At the GGA-PBEsol level, TiVGe [P4/nmm] shows a V/N of 14.6 A^3/atom.
According to WC, NaCl-type InP has a computed band gap E$_{g}$ of 0.00 eV. In the lab, InP (F-43m) shows a band gap of 1.35 eV (300 K).
At the G0W0+BSE level, Cs2Rb2AuI3 [Cmmm] shows an electron–hole binding energy of the lowest direct excitonic state of 1.579 eV, an optical gap (lowest bright exciton) of 4.298 eV and a RI at 589 nm (incl. excitons) of 1.837.
At the r²SCAN level, Ge3Si7 [R3m] shows an effective mass of electrons of 0.26 m_0.
According to MACE-MPA-0 (machine-learned potential), KZn2AlO4 [I-42m] has a formation energy of -2.01 eV atom⁻¹.
According to rev-vdW-DF2, Cu$_{2}$Al$_{3}$ [I4/mmm] has a formation energy of -0.12 eV atom⁻¹.
According to GGA-PBEsol, Ni$_{2}$SnSb [P$\bar{6}$m2] ((0001) biaxial strain, ε = +1.2%) has a bulk resistivity at room temperature of 7.3 uOhm cm.
At the PET-OMat-S (machine-learned potential) level, LaAg4Ga2 [I4/mmm] shows a G$_{H}$ of 12.91 GPa, an E$_{Hill}$ of 36.30 GPa, an elastic stiffness constant C$_{11}$ of 82.64 GPa, an elastic stiffness constant C$_{12}$ of 58.08 GPa, an elastic stiffness constant C$_{13}$ of 44.10 GPa and an elastic stiffness constant C$_{33}$ of 128.7 GPa.
According to LDA, CuGaSn [P4/nmm] has a V/N of 18.3 A^3/atom.
At the PET-OMat-S (machine-learned potential) level, MnIrPtAu [Pmmm] (on the lattice of TiIrPtAu) (remark: without LO-TO splitting) shows a highest optical phonon frequency at Γ of 182 cm⁻¹.
According to rSCAN, NaMg$_{4}$Sb$_{3}$ [P4/mmm] (at 2 GPa) has a computed lowest direct bandgap of 1.021 eV.
According to r2SCAN+SOC, Al$_{2}$B$_{2}$AsP$_{3}$ [Pm] has a V/N of 16.3 A^3/atom.
According to r²SCAN, Cd2AsBr [I-42d] has a frequency of the lowest Γ-point optical mode (negative values denote imaginary frequencies) of 28.59 cm⁻¹.
According to PBEsol+SOC, VSn$_{2}$I$_{6}$ [C2/m] has a computed band gap E$_{g}$ of 0.71 eV.
According to HSE06@PBE, NaNCO [R3m] (at 5 GPa) has a computed lowest direct bandgap of 6.312 eV.
According to GGA-PBEsol, CaPdH$_{6}$ [R$\bar{3}$m] has a V/N of 8.8 A^3/atom.